Simulation summary

r2SCAN+SOC predicts that a Ti_Ta center in TaPd2 (Immm) (1 of 9 replaced) has a D(E) averaged from about 0.4 eV below to about 0.4 eV above EF of 0.567 states/eV per atom.

r²SCAN predicts that Ir substituting for Zr in Ruddlesden-Popper Ba2ZrO4 (I4/mmm) (1 in 5) (remark: doubtful: the run may have ended in a false, metastable or unconverged electronic or spin state) has a calculated energy gap between occupied and unoccupied states of 0.000 eV.

r2SCAN+D3(BJ) predicts that a Sr_Rb center in vacancy-ordered double perovskite rubidium hexachloroplatinate (1 of 8 replaced) (remark: doubtful) has a net spin magnetization integrated over the cell of 0.250 Bohr magnetons and a highest spin moment of any atom of 0.033 Bohr magnetons.

HSEsol predicts that a (010)-oriented surface of CsAsH (C2/m) (d_slab = 5.6 Å) has a calculated band gap Eg of 1.33 eV.